Computed values

Compound  Space group  Method  Atomic volume [Å³ per atom]
CuMn2Te4  Fd-3m  r2SCAN  25.8
Cu2GeO4  P2/m  r2SCAN  10.1
Mg6CdV2O12  I41/amd  r2SCAN+U  11.0
CuMnF4  P1  r2SCAN+U  12.5